Calculated properties

According to DD-PBE0 on HSE06 geometries, the (As_{Si} + H_{i}) complex in 4H-carborundum (4H polytype, charge +1, spin 1/2, on the quasi-cubic site of Si, about Cs symmetry, nucleus: C with 3 Si at 1.89 to 1.90 Å and 1 As at 1.92 Å, 1.92 Å from the atom with the most spin) (remark: this charge is never the stable one) has an isotropic ¹³C hyperfine coupling a of 19.1 MHz, an axial ¹³C hyperfine coupling b (A∥ = a + 2b) of 7.59 MHz and a net spin on the atom (in its Voronoi cell) of 0.073 electrons.

According to PBEsol on HSE06 geometries, the (As_{C} + v_{C}) complex in cubic diamond (carbon) (charge 0, spin 1/2, about C2h symmetry, nucleus: C with 4 C at 1.52 to 1.55 Å, 2.44 Å from the atom with the most spin, mean of 4 alike) has an isotropic ¹³C hyperfine coupling a of 5.57 MHz, an axial ¹³C hyperfine coupling b (A∥ = a + 2b) of 2.03 MHz and a net spin on the atom (in its Voronoi cell) of 0.014 electrons.